NaCaBiF6 (sodium calcium bismuth fluoride) (P3, #143) / DFT (r2SCAN) / volume 12.8 Å³/atom
Ge8Se7S (P-1) / Boltzmann equation in r²SCAN+D4 / mean lattice thermal conductivity at 300 K by the Boltzmann equation in r2SCAN 3.90 W/(m K) / mean width of the phonons, as a share of their frequency, in r2SCAN with dispersion forces at 300 K 0.9 % / lattice thermal conductivity in its worst direction at 300 K by the Boltzmann equation in r2SCAN 1.52 W/(m K) / ratio of the lattice thermal conductivity in r2SCAN with dispersion forces at 300 K in the best direction to that in the worst 4.6